ordered Ga0.2Al0.8N (#82) / TASK / computed band gap 4.7 eV
Ag1 Ga2 Rh2(100) slab (#127), d_slab = 7.1 Å / HSE / computed band gap 0.0 eV
CaCu2Si (P63/mmc), (10-10) surface, 7.0 Å film / WC / computed band gap 0.0 eV
Br4 K2 Sn1(100) slab (#12), d_slab = 12.4 Å / HISS / computed band gap 3.9 eV
Ba2SrMg (P4/mmm), (110) surface, 18.3 Å film / HSE / computed band gap 0.0 eV
VMoN (P4/nmm), (100) surface, 5.8 Å film / PBEsol+DMFT / computed band gap 0.0 eV
Cr1 S3 Th1(001) slab (#62), d_slab = 11.7 Å / HISS (remark: not the ground state; doubtful) / computed band gap 0.8 eV
ordered Rb0.8K0.2F (#87) / HSE / computed band gap 7.6 eV
N2 O1 Zr2(100) slab (#139), d_slab = 8.0 Å / HSE / computed band gap 3.4 eV
Ba1 In2 P2 Sr1 (#74) / GGA-PBEsol / computed band gap 0.0 eV
Pt1 S1 Se3 Sn1 (#8), 2D form, 1L / HSE06+D3 / computed band gap 1.7 eV
In3Al2NP4 (Cm), (010) surface, 7.8 Å film / r²SCAN+rVV10 / computed band gap 1.8 eV